DFT results

Compound; Space group; Case; Theory; Remark; Initial-state O 1s binding-energy shift from the perfect crystal (one atom 2.7 Å from the defect's centre, the lower in value of 2 sorts there) [eV]; Initial-state O 1s binding-energy shift from the perfect crystal (one atom 2.7 Å from the defect's centre, the higher in value of 2 sorts there) [eV]; Initial-state O 1s binding-energy shift from the perfect crystal (one atom 2.9 Å from the defect's centre) [eV]; Initial-state O 1s binding-energy shift from the perfect crystal (one atom 3.0 Å from the defect's centre) [eV]; Initial-state O 1s binding-energy shift from the perfect crystal (one atom 3.1 Å from the defect's centre) [eV]; Initial-state O 1s binding-energy shift from the perfect crystal (one atom 3.2 Å from the defect's centre) [eV]
alpha-quartz SiO2; P3221; C on O's site next to S on O's site, charge 0; DFT (r2SCAN); such values missed their lab check; -0.23; 0.06; -0.39; -0.36; -0.26; -0.13